DFT results

amorphous HfO₂ with 6.7 OH per 100 Å² of surface, reaction [C6H6N]* + GaCl3 → Cl* + [C6H6N]GaCl2 at a full inhibitor layer of aniline (bound by aniline + OH* → C6H6N* + H2O; 4.2 per nm²), less one molecule per cell,, 1.19 nm² periodic slab, gas held at 10 Pa by transition-state theory on ωB97M-V//r2SCAN+rVV10 (remark: not checked against measurements; from a constrained structure, not a true saddle; in the adsorbed product the ligand only bridges to the surface; one patch of a glass that a learned potential made; with estimated vibrations) -> log10 of the net rate per site in s⁻¹ at 150 °C, ignoring competing reactions 4.2, log10 of the net rate per site in s⁻¹ at 250 °C, ignoring competing reactions 4.2, log10 of the net rate per site in s⁻¹ at 350 °C, ignoring competing reactions 4.1